Calculated properties

Compound	Space group	System	Method	Remark	Result
O impurity at the bcc W Σ9 (114)[1-10] symmetric tilt GB	-	1.17 solute atoms/nm²	RPBE	the same calculation in r2SCAN missed its lab check	segregation energy from its most stable site in bulk W (negative if bound) (most stable site) -2.84 eV
4H-SiC	-	C-P pair (C_Si–P_Si), 4H polytype, charge 0, spin 1/2, on the quasi-cubic site of Si and the quasi-cubic site of Si, about C1 symmetry, nucleus: Si with 4 C at 1.88 to 1.90 Å, 2.68 Å from the atom with the most spin	r2SCAN on HSE06 geometries	this charge is never the stable one; the isotropic part lacks core polarization	isotropic ²⁹Si hyperfine coupling a -43.7 MHz; axial ²⁹Si hyperfine coupling b (A∥ = a + 2b) -2.83 MHz
gaseous B(iPr)3	-	name: triisopropylborane	ωB97M-V without VV10//ωB97X-D3(BJ)	-	dipole moment 0.00 D
monoclinic HfO2	-	Al-La pair (Al_Hf–La_Hf), charge -1, spin 1/2, about C1 symmetry, nucleus: O with 1 Al at 1.87 Å, 1 O at 2.11 Å, 1 Hf at 2.13 Å and 1 La at 2.47 Å, with the most spin	PBEsol on HSE06 geometries	this charge is never the stable one	isotropic ¹⁷O hyperfine coupling a -47.2 MHz; axial ¹⁷O hyperfine coupling b (A∥ = a + 2b) -68.5 MHz; quadrupole coupling eQVzz/h of ¹⁷O -6.20 MHz; net spin on the atom (in its Voronoi cell) 0.437 electrons
Si-rich a-SiN:H (13% H) containing one added Ga atom	-	EF − E_VBM = Eg/2	HSE06 on r2SCAN geometries	not checked against measurements; the glass is a bond-switching model	most stable charge state 1 e
gas-phase dissociation SbH(NEtMe)2⁺ → SbH(NEtMe) + NEtMe⁺ (rearranged)	-	-	ωB97M-V//ωB97X-D3(BJ)	not checked against measurements	dissociation energy at 0 K 0.19 eV
Pca2_1 HfO2:Sr with 3.12% Sr on the cation sublattice and 1.56% compensating plus 3.12% uncompensated V_O on the O sublattice	-	0 GPa, one Hf31SrO61 quasirandom supercell, spatially uniform +P to −P switching, tetragonal pathway	LDA	the same calculation in r2SCAN+rVV10 missed its lab check; real films switch at far lower fields	intrinsic coercive field from the path's steepest slope (forward) 13.9 MV/cm; intrinsic coercive field from the path's steepest slope (backward) 8.8 MV/cm
fluorinated m-HfO2(-111) with 18.3 F/nm²	-	reaction HfBr2* + F* + HBr(g) → HfBr3* + HF(g) at a top Hf atom (originally bonded to 6 F; already out on the surface, 6.3 Å from its lattice site), rebuilt surface, 1.31 nm² simulation cell	r2SCAN+rVV10	not checked against measurements; the surface has many rebuilt forms, and lower ones may exist; the surface is metastable, as it has a lower form	reaction energy of the ligand's uptake 0.28 eV
Ga adatom on free-standing monolayer 2H-WSe2	-	-	r2SCAN+rVV10 + SOC	such values missed their lab check	transition level above valence band (+1/0) 0.99 eV; transition level below conduction band (+1/0) 0.42 eV; transition level relative to the vacuum level (+1/0) -4.10 eV; transition level above valence band (0/-1) 1.73 eV; transition level below conduction band (0/-1) -0.32 eV; transition level relative to the vacuum level (0/-1) -3.36 eV
surface reaction cyclo[CH2CH2CH2CH2CH2](ads) → cyclo[CH2CH2CH2CH2CH](ads) + H(ads) on Ir(100)	-	-	harmonic transition-state theory on optB88-vdW//rev-vdW-DF2	the same calculation in rev-vdW-DF2 missed its lab check on barriers	log10 of the forward rate constant in s⁻¹ (200 °C) 8.6; log10 of the forward rate constant in s⁻¹ (300 °C) 9.3; log10 of the forward rate constant in s⁻¹ (400 °C) 9.9; log10 of the backward rate constant in s⁻¹ (300 °C, per site at unit coverages) 6.3; log10 of the reaction probability per collision from the gas (300 °C) -0.4
gas-phase dissociative ionization e⁻ + BMe3(PMe3) → BMe2(PMe3)⁺ + CH3 + 2 e⁻	-	-	CCSD(T)//ωB97X-D3(BJ)	not checked against measurements	thermochemical threshold energy at 0 K 8.44 eV
gaseous ZrCp(OH)	-	name: (cyclopentadienyl)(hydroxo)zirconium	G0W0@ωB97X-D3(BJ)//ωB97X-D3(BJ)	not checked against measurements	binding energy of occupied level 1 (counted from the highest, with levels of like energy grouped) 5.8 eV; binding energy of occupied level 2 (counted from the highest, with levels of like energy grouped) 6.2 eV; binding energy of occupied level 3 (counted from the highest, with levels of like energy grouped) 9.1 eV; binding energy of occupied level 4 (counted from the highest, with levels of like energy grouped) 11.3 eV; binding energy of occupied level 5 (counted from the highest, with levels of like energy grouped) 13.0 eV; binding energy of occupied level 6 (counted from the highest, with levels of like energy grouped) 13.2 eV
wurtzite GaN	P63mc	In on Ga's site next to Li on Ga's site, charge 0, spin 1, about C1 symmetry, nucleus: N with 3 Ga at 1.94 to 1.95 Å and 1 Li at 2.24 Å, 3.55 Å from the atom with the most spin	DD-PBE0 on HSE06 geometries	-	isotropic ¹⁴N hyperfine coupling a 11.9 MHz; axial ¹⁴N hyperfine coupling b (A∥ = a + 2b) 16.3 MHz; quadrupole coupling eQVzz/h of ¹⁴N 3.70 MHz; net spin on the atom (in its Voronoi cell) 0.697 electrons
polar Pca2₁ phase of ZrO2 with 6.25 cat.% In and compensating vacancies on 1.56% of O sites	-	-2% biaxially strained (001) film, disorder represented by a single Zr30In2O63 SQS, concerted polarization flip along the tetragonal pathway	r2SCAN+rVV10	not checked against measurements	switching barrier 30.7 meV per formula unit; energy of the reversed state relative to the start, with the dopants left in place -1.1 meV per formula unit; spontaneous polarization (half the charge switched along c) 55.6 μC/cm²
one Pd adatom at the A step of Re(0001), the step with a square microfacet	-	-	transition-state theory on r2SCAN+rVV10	this method missed its lab check on barriers	rate per path of hopping on the terrace (25 °C) 2.2e+06 s⁻¹; rate per path of hopping on the terrace (100 °C) 3.6e+07 s⁻¹; rate per path of hopping on the terrace (250 °C) 8.8e+08 s⁻¹; rate per path of hopping on the terrace (400 °C) 5.2e+09 s⁻¹
bare (10-10) face of beta-Si3N4	-	surface Si atom (bonded to 3 N, and to N of the adsorbate; 0.4 Å above the adsorbate-free surface's top heavy atom; Si-N 1.67 to 1.77 Å, Si-adsorbate N 1.81 Å) beside reacted Hf(NMe2)4 (split into C6H17HfN3 (on N and Si), H (on N) and C2H6N (on Si)), coverage 0.76 × 10¹⁴ cm⁻²	r2SCAN ΔSCF on r2SCAN+rVV10 geometries	its lab check passed, but had no case like this; other products may be lower	core-level Si 2p3/2 binding energy (from the vacuum level of the adsorbate-free surface, calibrated to one measured line) 108.40 eV; core-level Si 2p3/2 binding-energy shift (relative to the substrate's own line) 1.01 eV; initial-state part of the Si 2p3/2 shift (relative to the substrate's own line) 1.05 eV; final-state (screening) part of the Si 2p3/2 shift (relative to the substrate's own line) -0.04 eV
O interstitial near the amorphous HfO2/amorphous In2O3 interface	-	0.0 Å from interface 1 inside amorphous HfO2, coordinated by 1 Hf + 2 O in the +2 charge state and by 2 Hf + 1 In in the -2 state	HSE06	one site in one model	net spin moment (charge state -1) 1 μB; length of the O atom's shortest bond, to Hf (charge state -1) 2.074 Å; intrinsic atomic orbital (IAO) charge of the O atom (charge state -1) -0.63 e; largest Hirshfeld spin of one atom, on O (charge state -1) 0.48 μB
Si(111), with one F on each top Si atom	-	recoil ejection of Si from the surface, kick along the outward normal to the Si atom, which has 4 Si-Si bonds to the surface and lies 2.36 Å below the highest atom, 1.15 nm² cell at 0 K	RPBE on r2SCAN geometries	the same calculation in r2SCAN missed its lab check on differences between elements' cohesive energies	frozen-atom removal energy (to take neutral Si far away with every atom frozen) 8.15 eV
gaseous Sn(allyl)2	-	name: bis(allyl)tin	binary-encounter-Bethe (BEB) theory on G0W0 levels//ωB97X-D3(BJ)	not checked against measurements	total electron-impact ionization cross section at 50 eV 20.9 Å²; total electron-impact ionization cross section at 70 eV 21.4 Å²; total electron-impact ionization cross section at 100 eV 20.2 Å²; total electron-impact ionization cross section at 200 eV 15.4 Å²; total electron-impact ionization cross section at 500 eV 8.78 Å²; total electron-impact ionization cross section at 1000 eV 5.26 Å²
WCl6* on Si-terminated tetragonal WSi2(112) with Cl* preadsorbed at 6.4 nm⁻²	-	surface cell area 1.24 nm²	RPBE//rev-vdW-DF2	the same calculation in rev-vdW-DF2 missed its lab check on clean surfaces; the surface itself rearranges; it may split as it lands; a ligand has nearly left the adsorbed molecule; the layer has a lower arrangement that the search missed; may include a further rebuilding of the surface	adsorption energy (negative if bound) 0.52 eV
bare rutile TiO2(110)	-	ordered monolayer of the phosphonic acid C11H26NO3P (R-PO(OH)2 → RPO3H* + H*, R = 11-aminoundecyl, H* on a surface anion), packing density 5.23 molecules/nm², 2 per supercell	rev-vdW-DF2	this kind of calculation missed its lab check; sensitive to the slab's thickness; such changes were mostly too negative; not every molecule is bonded to the surface; protons moved, so the layer isn't quite the equation's product	change in work function on coating (the step in the vacuum level, with no band bending) -1.18 eV
TaN	P-62m	He trapped at a vacancy of N, He next to 3 Ta and 1 N	r²SCAN	-	Bader charge of He -0.17 e; Bader volume of He 3.8 Å³
rutile GeO2	P42/mnm	Al on Ge's site next to Si on Ge's site, charge -1, atom: O with 1 Si at 1.76 Å, 1 Ge at 1.88 Å and 1 Al at 1.89 Å, 1.8 Å from the defect	HSE06 ΔSCF on r2SCAN geometries	such values missed their lab check	core-level O 1s binding-energy shift (relative to the perfect crystal) -0.66 eV
MoSi2 growth on Si-terminated h-MoSi2(10-11) by thermal ALD with sequential MoI4 and SiH3Cl pulses	-	doses: 10 Pa for 2 s then 100 Pa for 10 s, with 5 s purges	a mean-field microkinetic model on optB88-vdW//rev-vdW-DF2 (worse than guessing on published processes)	this model missed its lab check; growth from the precursor alone may be false; saturation is unsure, as dense layers rebuild the surface; no growth of MoSi2, with solid MoI2 favoured; that may be false, as this functional puts deposition too far uphill; not yet steady	net Mo growth per cycle (100 °C) 0.021 atoms/nm²; net Si growth per cycle (100 °C) 0.0090 atoms/nm²